{"compound": "α-aluminum(III) oxide", "space_group": "R-3c", "system": "Ni_{i}, charge +1, spin 1/2, about Ci symmetry, nucleus: Al with 6 O at 1.84 to 1.97 Å, 3.67 Å from the atom with the most spin, mean of 2 alike", "method": "HSE", "remark": "the isotropic part lacks core polarization", "principal ²⁷Al hyperfine coupling of smallest magnitude [MHz]": 2.39, "intermediate-magnitude principal component of A(²⁷Al) [MHz]": 2.62, "largest-magnitude principal value of the ²⁷Al hyperfine tensor [MHz]": 4.28}
{"compound": "gaseous ZnH(NHtBu)", "system": "name: (tert-butylamido)hydridozinc", "method": "binary-encounter-Bethe (BEB) theory on G0W0 levels//ωB97X-D3(BJ)", "remark": "this method missed its lab check", "peak value of the total electron ionisation cross-section Q_ion [Å²]": 17.4}
{"compound": "bare TiN (100) substrate", "system": "W atom (bonded to O and 4 Cl, and to N of the surface) of intact adsorbed WOCl4, adsorbed at a surface density of 0.86 × 10¹⁴ per cm²", "method": "r²SCAN ΔSCF on r²SCAN+rVV10 geometries", "remark": "not checked against measurements; less sure for a transition metal in a compound", "work-function-corrected W 4f7/2 binding-energy shift (φ of the adsorbate-free surface added) relative to W coordinated by O and 4 Cl in the free WOCl4 molecule [eV]": -7.20, "initial-state part of the W 4f7/2 shift (relative to W bonded to O and 4 Cl in gaseous WOCl4, after adding the adsorbate-free surface's work function) [eV]": -3.67, "final-state (screening) part of the W 4f7/2 shift (relative to W bonded to O and 4 Cl in gaseous WOCl4, after adding the adsorbate-free surface's work function) [eV]": -3.53}
{"compound": "bare anatase TiO2(101)", "system": "Xe atom (bonded to 2 F) of intact adsorbed XeF2, coverage 0.86 per nm²", "method": "r²SCAN on r²SCAN+rVV10 geometries", "remark": "at best metastable, as a reacted form is lower; less sure, as electrons probably drifted into a level that the hole pulls down", "Bader charge on core-ionised Xe, counting the hole's positive charge [e]": 1.54, "increase in the adsorbate's Bader electron population with the core hole (an overestimate of the charge transfer)": 0.44}
{"compound": "an extra N atom in amorphous W4N", "system": "mean over cells, without zero-point energy", "method": "RPBE on rescaled r²SCAN geometries", "remark": "not checked against measurements; the glass itself settled at a site, which makes this unsure; the glass itself settled at a saddle, which makes this unsure; exchange with the host's own atoms wasn't searched, and may be easier; for H in metallic glasses such barriers are mostly above the measured ones; a learned potential made the glass", "diffusion energy barrier [eV]": 1.98}
{"compound": "a shorted capacitor of tetragonal (P4mm) KNbO3 (001) between SrO-ended SrMoO3(001) electrodes", "system": "17 cation planes thick, ending in NbO2, cubic perovskite SrMoO3 strained to fit the film, started as one domain, polarity named as it started", "method": "HSE06 band edges on the r²SCAN+rVV10 line-up", "remark": "this method missed its lab check; the film split into two opposed domains, so its polarization and field are only means; sensitive to the k-mesh; carriers spilled into the film in r2SCAN+rVV10, so barriers and fields reflect a pinned band edge, not the interface; rough, as the potential in the film isn't linear", "electron barrier Φe at the interface with negative bound polarization charge [eV]": -0.16, "electron Schottky barrier height with polarization pointing toward the interface [eV]": -0.15, "hole barrier Φh at the interface with negative bound polarization charge [eV]": 3.04, "Φp (P pointing toward the interface) [eV]": 3.04}
{"compound": "Cu (copper)", "space_group": "Fm-3m", "system": "ordered alloy with Os substituting for 1 of 16 Cu atoms, charge-neutral Cu15Os supercell (Im-3m) under uniaxial tensile stress along [110]", "method": "RPBE", "remark": "not checked against measurements; earlier instabilities weren't tested", "ideal strength in tension (first peak of the true stress vs. strain curve) [GPa]": 4.43, "nominal tensile strain at the stress maximum [%]": 7.5}
{"compound": "ZnO (zinc monoxide)", "system": "Cu_{Zn}-Mg_{Zn} associate, charge 0, spin 1/2, about C1 symmetry, nucleus: O with 1 Mg at 1.95 Å, 1 Cu at 1.97 Å and 2 Zn at 1.97 to 1.98 Å, 1.97 Å from the atom with the most spin", "method": "HSE", "p-orbital spin population in the atom's PAW sphere [electrons]": 0.033}